Q: What does PET-OMat-S (machine-learned potential) give for PdCoPt₂ in P4/mmm, #123 (remark: without LO-TO splitting)?
A: The top zone-centre optical mode is 209 1/cm.

Q: What does EAM (force field) give for TiPdPt6 in C2/m (remark: without LO-TO splitting)?
A: The top zone-centre optical mode is 248 1/cm.

Q: What does PBEsol give for YGa3 in Pm-3m (remark: without LO-TO splitting)?
A: The top zone-centre optical mode is 212 1/cm.

Task: estimate the MACE-MPA-0 (machine-learned potential) result for Pd₆In₂BiSb in P-6m2, #187 (remark: without LO-TO splitting).
Answer: top zone-centre optical mode 189 1/cm